DFT results

[PBEsol] HScTe3Zn2 (P-6m2), (11-20) face, 9.7 Å thin film: geometric slab thickness excluding atomic radii = 9.532 angstrom, smallest interatomic separation = 1.935 angstrom
[MACE-MPA-0+D3(BJ) (machine-learned potential)] Sc2Te3 (R-3m), 2D form, 3-layer-thick film: energy of cleavage = 0.41 J m-2